Crystal & Symmetry & System & Functional & Remark & Result \\
\hline
cubic GaAs & - & vacant Ga site (VGa), net spin 3 μB at charge 0 and 2 μB at charge -1 & HISS & the spin is unsure; such values missed their lab check & energy released on relaxing charge state 0 from the equilibrium geometry of charge state -1 to its own 0.24 eV; Huang–Rhys factor for lattice relaxation after the charge-state change -1 → 0, evaluated in charge state 0 24; effective phonon energy at charge 0, 0/-1 configuration coordinate 10 meV; energy released on relaxing charge state -1 from the equilibrium geometry of charge state 0 to its own 0.37 eV; Huang–Rhys factor for lattice relaxation after the charge-state change 0 → -1, evaluated in charge state -1 28; effective phonon energy at charge -1, 0/-1 configuration coordinate 13 meV \\
4H-SiC & - & F at the C position paired with a vacant Si site (FC–VSi), on the hexagonal site of Si and the quasi-cubic site of C, net spin 2 μB at charge +1 and 1 μB at charge 0, in a metastable form at charge 0 & HSE & such values missed their lab check & energy released on relaxing charge state +1 from the equilibrium geometry of charge state 0 to its own 0.35 eV; Huang–Rhys factor for lattice relaxation after the charge-state change 0 → +1, evaluated in charge state +1 5.6; effective phonon energy at charge +1, +1/0 configuration coordinate 53 meV; energy released on relaxing charge state 0 from the equilibrium geometry of charge state +1 to its own 0.36 eV; Huang–Rhys factor for lattice relaxation after the charge-state change +1 → 0, evaluated in charge state 0 5.3; effective phonon energy at charge 0, +1/0 configuration coordinate 60 meV \\
hafnon (HfSiO4) & - & vacant O site (VO), net spin 0 μB at charge 0 and 1 μB at charge -1 & r²SCAN & one charge is never the lowest (negative U); such values missed their lab check & energy released on relaxing charge state 0 from the equilibrium geometry of charge state -1 to its own 1.53 eV; Huang–Rhys factor for lattice relaxation after the charge-state change -1 → 0, evaluated in charge state 0 61; effective phonon energy at charge 0, 0/-1 configuration coordinate 21 meV; effective phonon energy at charge -1, 0/-1 configuration coordinate 17 meV; emission linewidth at 0 K for hole capture by the -1 charge state 0.53 eV \\
α-quartz SiO2 & P3_221 & interstitial Si (Si_i), net spin 1 μB at charge +3 and 0 μB at charge +2 & HISS & one charge is never the lowest (negative U); an unsure charge correction; such values missed their lab check & energy released on relaxing charge state +3 from the equilibrium geometry of charge state +2 to its own 1.99 eV; Huang–Rhys factor for lattice relaxation after the charge-state change +2 → +3, evaluated in charge state +3 48; effective phonon energy at charge +3, +3/+2 configuration coordinate 36 meV; energy released on relaxing charge state +2 from the equilibrium geometry of charge state +3 to its own 1.87 eV; Huang–Rhys factor for lattice relaxation after the charge-state change +3 → +2, evaluated in charge state +2 56; effective phonon energy at charge +2, +3/+2 configuration coordinate 29 meV \\
monoclinic HfO2 & P21/c & Ru on Hf's site, net spin 2 μB at charge 0 and 1 μB at charge -1 & r²SCAN & such values missed their lab check & energy released on relaxing charge state 0 from the equilibrium geometry of charge state -1 to its own 0.77 eV; Huang–Rhys factor for lattice relaxation after the charge-state change -1 → 0, evaluated in charge state 0 14; effective phonon energy at charge 0, 0/-1 configuration coordinate 44 meV; energy released on relaxing charge state -1 from the equilibrium geometry of charge state 0 to its own 0.78 eV; Huang–Rhys factor for lattice relaxation after the charge-state change 0 → -1, evaluated in charge state -1 15; effective phonon energy at charge -1, 0/-1 configuration coordinate 44 meV \\
α-Al2O3 & - & S at the O position (SO), net spin 0 μB at charge +4 and 1 μB at charge +3 & HSE & it has rearranged away from the named sites; one charge is never the lowest (negative U); an unsure charge correction; such values missed their lab check & energy released on relaxing charge state +4 from the equilibrium geometry of charge state +3 to its own 2.76 eV; Huang–Rhys factor for lattice relaxation after the charge-state change +3 → +4, evaluated in charge state +4 44; effective phonon energy at charge +4, +4/+3 configuration coordinate 58 meV; energy released on relaxing charge state +3 from the equilibrium geometry of charge state +4 to its own 2.26 eV; Huang–Rhys factor for lattice relaxation after the charge-state change +4 → +3, evaluated in charge state +3 49; effective phonon energy at charge +3, +4/+3 configuration coordinate 42 meV \\
hexagonal La2O3 & P-3m1 & vacant O site (VO), on the O site with 4 La neighbours at a mean 2.39 Å, net spin 1 μB at charge -1 and 2 μB at charge -2, in a metastable form at charge -1 & DD-r2SCAN & one charge is never the lowest (negative U); the spin is unsure; such values missed their lab check & energy released on relaxing charge state -1 from the equilibrium geometry of charge state -2 to its own 0.81 eV; Huang–Rhys factor for lattice relaxation after the charge-state change -2 → -1, evaluated in charge state -1 25; effective phonon energy at charge -1, -1/-2 configuration coordinate 24 meV; energy released on relaxing charge state -2 from the equilibrium geometry of charge state -1 to its own 0.78 eV; Huang–Rhys factor for lattice relaxation after the charge-state change -1 → -2, evaluated in charge state -2 25; effective phonon energy at charge -2, -1/-2 configuration coordinate 23 meV \\
ZB InP & - & Ga at the P position (GaP), net spin 0 μB at charge +4 and 1 μB at charge +3, in a metastable form at charge +3 & DD-r2SCAN & it has rearranged away from the named sites; one charge is never the lowest (negative U); such values missed their lab check & energy released on relaxing charge state +4 from the equilibrium geometry of charge state +3 to its own 0.37 eV; Huang–Rhys factor for lattice relaxation after the charge-state change +3 → +4, evaluated in charge state +4 34; effective phonon energy at charge +4, +4/+3 configuration coordinate 10 meV; energy released on relaxing charge state +3 from the equilibrium geometry of charge state +4 to its own 0.22 eV; Huang–Rhys factor for lattice relaxation after the charge-state change +4 → +3, evaluated in charge state +3 20; effective phonon energy at charge +3, +4/+3 configuration coordinate 10 meV \\
wurtzite ZnO & P63mc & N on O's site, net spin 2 μB at charge +3 and 1 μB at charge +2 & DD-r2SCAN & one charge is never the lowest (negative U); such values missed their lab check & energy released on relaxing charge state +3 from the equilibrium geometry of charge state +2 to its own 1.27 eV; Huang–Rhys factor for lattice relaxation after the charge-state change +2 → +3, evaluated in charge state +3 43; effective phonon energy at charge +3, +3/+2 configuration coordinate 27 meV; energy released on relaxing charge state +2 from the equilibrium geometry of charge state +3 to its own 1.43 eV; Huang–Rhys factor for lattice relaxation after the charge-state change +3 → +2, evaluated in charge state +2 45; effective phonon energy at charge +2, +3/+2 configuration coordinate 29 meV \\
diamond-cubic Ge & Fd-3m & vacancy of Ge next to interstitial F, net spin 2 μB at charge -1 and 1 μB at charge -2 & DD-r2SCAN & the spin is unsure; such values missed their lab check & energy released on relaxing charge state -1 from the equilibrium geometry of charge state -2 to its own 0.12 eV; energy released on relaxing charge state -2 from the equilibrium geometry of charge state -1 to its own 0.14 eV \\
beta-Si3N4 & P63/m & interstitial Ir, net spin 1 μB at charge 0 and 0 μB at charge -1 & HISS & such values missed their lab check & energy released on relaxing charge state 0 from the equilibrium geometry of charge state -1 to its own 1.66 eV; Huang–Rhys factor for lattice relaxation after the charge-state change -1 → 0, evaluated in charge state 0 72; effective phonon energy at charge 0, 0/-1 configuration coordinate 20 meV; energy released on relaxing charge state -1 from the equilibrium geometry of charge state 0 to its own 1.40 eV; Huang–Rhys factor for lattice relaxation after the charge-state change 0 → -1, evaluated in charge state -1 58; effective phonon energy at charge -1, 0/-1 configuration coordinate 21 meV \\
zinc-blende SiGe & F-43m & B on Si's site next to a vacancy of Ge, an ordered alloy, net spin 1 μB at charge 0 and 0 μB at charge -1 & r²SCAN & the same atoms are lower as another defect; the spin is unsure; from an extrapolated curve; such values missed their lab check & energy released on relaxing charge state 0 from the equilibrium geometry of charge state -1 to its own 0.18 eV; Huang–Rhys factor for lattice relaxation after the charge-state change -1 → 0, evaluated in charge state 0 15 \\